Calculated properties

An atomically thin sheet of V$_3$S$_2$Se$_4$ (on the lattice of Sn3S2Se4) was studied in DFT-PBEsol, where its theoretical band gap equals 0.00 eV.